DFT results

Calculations on HgMnTe2 (space group P-4m2, No. 115) with HSEsol yield a largest spin moment on one atom of 4.384 μB. Calculations on Cd substituting for Bi in a sheet of GeBi2Te4 (under +1% of biaxial strain in its plane, 1 in 8) with r²SCAN (remark: doubtful: the k-mesh, or the interpolation on it, may be too coarse) yield a work function of 5.6 eV.